First-principles data

crystal  symmetry  functional  volume [Å³ per atom]
Ge2BiSbTe5  Cm  PET-OMat-S (machine-learned potential)  33.3